First-principles data

- TiCrAlC in P3m1, #156, at 6 GPa: PBEsol volume strain εV -3.216 %
- LaSbIn2O6 in P-3m1, at 3 GPa: PBEsol volume strain εV -2.023 %
- Pb2HfTiO6 in P4/mmm, at 8 GPa: PBE volume strain εV -4.249 %
- Au2O3I in R-3m, at 12 GPa: PBEsol volume strain εV -12.91 %